ScTi3O6 (space group C2/m)
functional: r2SCAN+U
ΔHf: -3.33 eV atom⁻¹

Sc2Sn (space group Pnma)
functional: r²SCAN
ΔHf: -0.61 eV atom⁻¹

Cu7Se4 (space group P-3m1), non-spin-polarized
functional: r2SCAN+rVV10
ΔHf: -0.14 eV atom⁻¹

Zn3WO6 (space group P1)
functional: r²SCAN
ΔHf: -1.88 eV atom⁻¹

ZrCo2Ag (space group P3)
functional: r²SCAN
ΔHf: -0.11 eV atom⁻¹

Sr2Mg3S5 (space group Cmcm)
functional: r²SCAN
ΔHf: -1.91 eV atom⁻¹

CoScTe (space group F-43m)
functional: r²SCAN
ΔHf: -0.77 eV atom⁻¹

Ti5W3In2 (space group Pmmm)
functional: r²SCAN
ΔHf: -0.17 eV atom⁻¹

In2SnTe (space group R3m)
functional: r2SCAN+rVV10
ΔHf: -0.16 eV atom⁻¹

MnCrVO6 (space group Pc)
functional: r2SCAN+U
ΔHf: -2.15 eV atom⁻¹

Ba4TiIr2O12 (space group R-3m)
functional: r²SCAN
ΔHf: -2.24 eV atom⁻¹

Cr(BF4)2 (space group P42/m)
functional: r2SCAN+U+rVV10
ΔHf: -2.85 eV atom⁻¹

SrInO2(NO2) (space group P-1)
functional: r²SCAN
ΔHf: -1.66 eV atom⁻¹

SmAgUO5 (space group P-1)
functional: r²SCAN
ΔHf: -2.90 eV atom⁻¹

ScHfNSe2 (space group R-3m), no spin
functional: r2SCAN+rVV10
ΔHf: -1.91 eV atom⁻¹

V2(CN2)N2 (space group Cmc21)
functional: r²SCAN
ΔHf: -0.54 eV atom⁻¹